Al-terminated CsCl-type NiAl(100) with one adsorbed H atom per cell, 131 Å² surface cell | r²SCAN + Boltzmann transport (remark: this method missed its lab check on pure metals) | 1 - p (0 for a specular surface) 0.050 | surface-scattering contribution to the resistivity–thickness product per surface, thick-film limit 0.56 μΩ cm nm | σ_d (diffuse scattering, per defect) 3.6 Å² | Δ(ρt) relative to the clean surface, per defect per nm² 0.40 μΩ cm nm
hcp Ru(11-20) roughened by 0.25 monolayer of its own atoms on random lattice sites, mean of 2 samples, 80 Å² surface cell | PBEsol + Boltzmann transport (remark: the same calculation in r2SCAN missed its lab check) | 1 - p (0 for a specular surface) 0.775 | thickness-normalized surface resistivity contribution, Δρ·t per surface, thick film, current-direction average 5.99 μΩ cm nm | surface-scattering contribution to the resistivity–thickness product per surface, thick-film limit, current along [0001] 3.19 μΩ cm nm | surface-scattering contribution to the resistivity–thickness product per surface, thick-film limit, current along [1-100] 8.80 μΩ cm nm
bcc W(110) with one adsorbed Al atom per cell, 114 Å² surface cell | LAK + Boltzmann transport (remark: the same calculation in r2SCAN missed its lab check) | 1 - p (0 for a specular surface) 0.306 | thickness-normalized surface resistivity contribution, Δρ·t per surface, thick film, current-direction average 5.00 μΩ cm nm | surface-scattering contribution to the resistivity–thickness product per surface, thick-film limit, current along [001] 6.68 μΩ cm nm | surface-scattering contribution to the resistivity–thickness product per surface, thick-film limit, current along [1-10] 3.31 μΩ cm nm | σ_d (diffuse scattering, per defect) 31.6 Å² | Δ(ρt) relative to the clean surface, per defect per nm² 5.16 μΩ cm nm
fcc Rh(100) with one adsorbed Cl atom per cell, 116 Å² surface cell | r²SCAN + Boltzmann transport (remark: this method missed its lab check) | 1 - p (0 for a specular surface) 0.554 | surface-scattering contribution to the resistivity–thickness product per surface, thick-film limit 3.69 μΩ cm nm | σ_d (diffuse scattering, per defect) 16.8 Å² | Δ(ρt) relative to the clean surface, per defect per nm² 1.12 μΩ cm nm
face-centered cubic Ir(110) with a 0.5 ML homoepitaxial adlayer of randomly occupied lattice sites, mean of 2 samples, 125 Å² surface cell | r²SCAN + Boltzmann transport (remark: this method missed its lab check) | 1 - p (0 for a specular surface) 0.802 | thickness-normalized surface resistivity contribution, Δρ·t per surface, thick film, current-direction average 5.61 μΩ cm nm | surface-scattering contribution to the resistivity–thickness product per surface, thick-film limit, current along [1-10] 4.43 μΩ cm nm | surface-scattering contribution to the resistivity–thickness product per surface, thick-film limit, current along [001] 6.78 μΩ cm nm
C/RhAl(110), CsCl-type substrate, one adsorbed C atom per cell, 100 Å² surface cell | r²SCAN + Boltzmann transport (remark: this method missed its lab check on pure metals; a wider cell would probably scatter more) | 1 - p (0 for a specular surface) 0.425 | thickness-normalized surface resistivity contribution, Δρ·t per surface, thick film, current-direction average 12.03 μΩ cm nm | surface-scattering contribution to the resistivity–thickness product per surface, thick-film limit, current along [001] 13.21 μΩ cm nm | surface-scattering contribution to the resistivity–thickness product per surface, thick-film limit, current along [1-10] 10.93 μΩ cm nm | σ_d (diffuse scattering, per defect) 32.4 Å² | Δ(ρt) relative to the clean surface, per defect per nm² 9.17 μΩ cm nm
bcc Mo(100) roughened by 0.5 monolayer of its own atoms on random lattice sites and then with 3.8 Cl atoms per nm², deposited at random and annealed, mean of 2 samples, 159 Å² surface cell | LAK + Boltzmann transport (remark: the same calculation in r2SCAN missed its lab check; the bare face reconstructs in this cell) | 1 - p (0 for a specular surface) 0.827 | surface-scattering contribution to the resistivity–thickness product per surface, thick-film limit 11.12 μΩ cm nm